DFT results

[GGA-PBEsol] Ga2Se2Te (space group I4_1md, no. 109): C44 = 17.78 GPa, Voigt-Reuss-Hill Poisson ratio ν_VRH = 0.221, speed of sound (longitudinal, polycrystalline) = 2.996 km/s, polycrystalline transverse sound velocity = 1.794 km/s, Debye temperature (elastic) = 194.2 K
[GGA-PBEsol] Mn5FeCo6 (space group Cmmm): calculated E_gap = 0.00 eV
[GGA-PBEsol] SrSiO3 (space group Pm-3m), Er substituting for Sr, 25% Er (remark: doubtful): total magnetic moment per cell = 2.386 μ_B, maximum local spin moment = 2.344 μ_B
[mBEEF] K2NbO6Ta (space group Imm2, no. 44), Na_K, on 1 of 8 sublattice sites (remark: doubtful: the cells may differ in a second way, such as a distortion that only some of them made, so their differences needn't come from the stated change): calculated largest eigenvalue gap in the neighborhood of the Fermi level = 2.532 eV, calculated HOMO-LUMO gap = 2.532 eV; vs measured: undoped KTa0.5Nb0.5O3 (alloy): band gap = 3.6 eV